## TiAs4 (Cmmm, No. 65)
HISS+SOC results
calculated bandgap: 0.00 eV

## Al2SSe2 (Immm)
hybrid DFT (HSE06) results
calculated bandgap: 0.86 eV